First-principles data

* monoclinic HfO₂ in P2₁/c, Zr–C complex (ZrHf–CO), charge -1, spin 1/2, on the O site with 4 Hf at a mean 2.20 Å, about C1 symmetry, nucleus: Zr with 6 O at 2.06 to 2.30 Å and 1 C at 2.18 Å, part of the defect, 2.18 Å from the atom with the most spin: HSE06 (remark: this charge is never the stable one; the isotropic part lacks core polarization) ⁹¹Zr dipolar hyperfine term T (A∥ = a_iso + 2T) -8.42 MHz
* hydroxylated (101) face of α-cristobalite SiO₂ with 4.9 OH nm⁻² present as single silanols, band of the Si-O stretch of OH bonded to Si (mixed with the motion of the slab's own bonds; bend of OH bonded to Si; the higher in wavenumber of 2 such; 6 modes per cell) at the reacting site after the step Hf-O-H* + HfCl4 → Hf-O-HfCl3* + HCl (earlier: HfCl4 binds at O-H and loses Cl as HCl, then H2O replaces the grafted group's Cl with OH, releasing HCl (three times)), supercell cross-section 1.6 nm²: rev-vdW-DF2 (remark: the product may have lower forms) mean bond distance of the stretching bonds 1.633 Å
* Se-site OH₂ substitutional in a freestanding trigonal-prismatic (2H) WSe₂ monolayer: rev-vdW-DF2 (remark: depends on the cell's size; the same atoms are lower as another defect; such values missed their lab check) (0/-) defect level above the top of the valence band 1.81 eV, (0/-) defect level below the bottom of the conduction band -0.21 eV, Fermi-level position of the 0/-1 charge-state transition, with the vacuum level as zero -3.50 eV
* Zr single atom + 2 V_Se2 (adjacent columns) in free-standing 1H-MoSe₂ monolayer: rev-vdW-DF2 on r2SCAN+rVV10 geometries (remark: the same calculation in r2SCAN+rVV10 missed its lab check; at its deepest site the atom has taken the place of one Mo, which it pushed off) −ΔE_ads at the most stable site, relative to the free atom 6.99 eV, ΔE_min (ref. adatom on pristine sheet) -4.42 eV